First-principles data

Compound & Case & Theory & Remark & Result \\
\hline
Si(111) covered by 1 ML F (one per top Si atom) & etch step (*Si)3SiF + H(g) → (*Si)2SiHF + *Si• (H• breaking the Si-Si back bond), periodic surface cell, 1.15 nm² in area & rev-vdW-DF2//r²SCAN+rVV10 & not checked against measurements; its electronic state is in doubt & reaction energy relative to the separated reactants -1.10 eV \\
monoclinic P21/c ZrO2 with 6.25% cation-site Ni doping and 3.12% of O sites vacant for charge compensation & unstressed, disorder represented by a single Zr30Ni2O62 quasirandom cell & r²SCAN+rVV10 & - & average AIM (Bader) charge of Ni 1.31 e; average AIM (Bader) charge of Zr 2.68 e; average AIM (Bader) charge of O -1.34 e \\
the reaction SiCH3* → CH3* + Si* on Al-terminated θ-CuAl2(001) & - & harmonic transition-state theory on rev-vdW-DF2 & this method missed its lab check on barriers & decadic logarithm of the forward rate coefficient in s⁻¹ at 200 °C 4.6; decadic logarithm of the forward rate coefficient in s⁻¹ at 300 °C 6.0; decadic logarithm of the forward rate coefficient in s⁻¹ at 400 °C 7.0; log10 of the backward rate constant in site⁻¹ s⁻¹ at 300 °C and unit coverages 3.8 \\
HfO2 on GaAs(001) (Ga-term.) & O atom (bonded to 1 Ga at 1.85 Å and 2 Hf at 2.03 to 2.19 Å; 1.2 Å into the amorphous HfO2 from the interface) in a stack & r²SCAN ΔSCF on HSE06 geometries & atoms' shifts narrowly missed their lab check; one small model of the interface & O 1s chemical shift from the average binding energy in the bulk-like region of the amorphous HfO2 0.05 eV \\
gas-phase reaction Zr(NMe2)3(dmae) → Zr(NMe2)3 + dmae & dmae: 2-dimethylaminoethoxo & a collision-limit estimate on PBE0-D3(BJ) & not checked against measurements & log10 of the upper limit to the high-pressure-limit rate constant (s⁻¹) at 200 °C -31.9; log10 of the upper limit to the high-pressure-limit rate constant (s⁻¹) at 300 °C -22.7; log10 of the upper limit to the high-pressure-limit rate constant (s⁻¹) at 400 °C -16.2 \\
cyclo[C(C(C)(CH2))CCC(CH3)(O)CHCH]* → cyclo[C(C(C)(CH))CCC(CH3)(O)CHCH]* + H* on Ru(10-11) & - & optB88-vdW//rev-vdW-DF2 & not checked against measurements & reaction energy for separately adsorbed reactants and products 0.18 eV \\
low-density amorphous structure of InGaZnO4 at 5.53 grams per cubic centimetre & Zn atom (bonded to 4 O; 2.97 Å from the defect) at interstitial H (charge +1; as a hydroxyl; nearest metals Zn at 2.3 Å, Ga at 2.5 Å, In at 2.6 Å, Zn at 2.8 Å and In at 2.9 Å) & LAK on r²SCAN geometries & such values missed their lab check; a learned potential made the glass & zinc-67 quadrupolar coupling C_Q 4.7 MHz \\
monoclinic HfO2 & F–H complex (F_i–H_i), spin-polarized, total moment 1 μB at charge state -1 and 0 μB at charge state -2, not the lowest-energy structure but a metastable one at charge state -1 & r²SCAN & one charge is never the lowest (negative U); the pair isn't bound at some charges; the host also self-traps holes; such energies were too low in their lab check & classical (Franck-Condon) emission energy for radiative hole capture at charge -2 0.62 eV; vertical absorption energy for exciting a valence band electron to the defect at charge -1 4.06 eV \\